compound & symmetry & functional & result & experiment \\
\hline
Mn6Co5Ge & #65 & r²SCAN & negative of the reaction energy for N2 uptake 2.01 eV per molecule; N2 mass uptake (step 1) 4.7 % & - \\
LaSnF7 & #14 & r²SCAN & net magnetization 0.00 μB per atom & - \\
VTcGa & #123 & r²SCAN & modulus of rigidity (G) 64 GPa; Young's modulus of elasticity 172 GPa & - \\
SbAsS3 & #62 & G0W0 with spin-orbit coupling & calculated band gap 1.91 eV & SbAsS3 (amorphous): optical gap = 1.93 eV (film, 298 K, indirect allowed Tauc fit, as-prepared, optical transmission) \\
AgMg2AlSe4 & #121 & r2SCAN+rVV10 & net magnetization 0.00 μB per atom & - \\
LaTh2Si6(001) slab & #141 & r²SCAN & electron work function 4.31 eV & - \\
DyV2Ga4(103) slab & #139 & r²SCAN & electron work function 3.69 eV & - \\
MgCdSi2P4 & #82 & AFQMC on the volume (with the RPA's size correction) & B_0 (AFQMC) 85.4 GPa; AFQMC atomic volume 20.83 Å^3/atom; AFQMC volume correction -1.0 % & - \\